Calculated properties

amorphous HfO2 with 6.7 OH per nm², reaction Ru(PhEt)(Et-chd) → Ru(PhEt)* + Et-chd (Ru(PhEt)(Et-chd) = (1-ethyl-1,4-cyclohexadiene)(ethylbenzene)ruthenium), 1.19 nm² cell; r²SCAN+rVV10 (remark: one patch of a glass that a learned potential made); Ru-O distance of the bond formed in the reaction, in the product geometry: 2.29 Å
reaction cyclo[C(CCH)CHCHCHCHCH]* → cyclo[C(CCH)CCHCHCHCH]* + H* on Mo(110) precovered with 10.7 O per nm², 1.12 nm² surface supercell; harmonic transition-state theory on r²SCAN+rVV10//rev-vdW-DF2 (remark: the same calculation in rev-vdW-DF2 missed its lab check on clean surfaces' barriers; the layer rearranges into a higher form than its reference, and a lower one may exist; the layer has a lower arrangement that the search missed); log10(kf/s⁻¹) at 200 °C: -0.8; log10(kf/s⁻¹) at 300 °C: 1.6; log10(kf/s⁻¹) at 400 °C: 3.3
polar orthorhombic (Pca21) HfO2 with Sc on 6.25% of the cation sites, compensating vacancies on 1.56% of the O sites and uncompensated vacancies on 3.12% of the O sites, stress-free, one quasi-random Hf30Sc2O61 cell, uniform polarization reversal with the polar and spacer layers swapping roles; LDA (remark: not checked against measurements); energy of the switched state referenced to the as-built state, dopants staying on the same sites: 19.5 meV per formula unit; Ps along c (ΔP/2): 56.3 μC cm⁻²
Ru(0001) surface with a monolayer of hydrogen adsorbed at fcc hollow sites, O atom (in CHOS; bonded to C) of reacted COS (turned into CHOS (with H from the slab, on Ru)), surface concentration Γ = 0.99 nm⁻²; r²SCAN+rVV10 (remark: other products may be lower); r(O-C): 1.18 Å; Δz above the uppermost heavy atom of the adsorbate-free surface: 4.1 Å